monoclinic O6 Pr2 Rh1 Sc1 [P2_1/c] by r2SCAN shifted to the HSE06 gap => n∞ 2.19, clamped-ion dielectric permittivity ε(∞) 4.79, refractive index at a wavelength of 589 nm 2.25, birefringence in the long-wavelength limit 0.035, double refraction for 589 nm light 0.039, V-number 30
hexagonal Ba1 Pb1 Zn1 [P6_3/mmc] by DFT-r2SCAN => Fermi-level density of states 0.13 per eV per atom
La8Cu2Al [C2/m] by DFT-r2SCAN => Fermi-level density of states 0.76 per eV per atom
rhombohedral Cl6 Tl1 Y1 [R-3] by r2SCAN+rVV10 => NN Tl–Cl separation 2.60 Å, NN Y–Cl separation 2.65 Å
monoclinic Ge1 Li1 O5 Sb1 [C2/c] by DFT-r2SCAN => V/N 11.7 A^3/atom
orthorhombic Cu1 K1 La2 Se4 [Cmcm] by DFT-HSE06 => theoretical E_gap 1.79 eV
Pd6Zn5Al [Immm] by DFT-r2SCAN => principal component of the electric field gradient at the aluminum site -0.95 ×10²¹ V/m², EFG asymmetry parameter η at the Al site 0.10, absolute value of eQV_zz/h at the aluminum nucleus 3.36 MHz, position of the highest-frequency peak in the aluminum NQR spectrum 1.01 MHz
rhombohedral B2 Ce2 Ir5 [R-3m] by DFT-r2SCAN => fractional change in magnetic moment per fractional change in volume 6.06, hydrostatic bulk modulus 225 GPa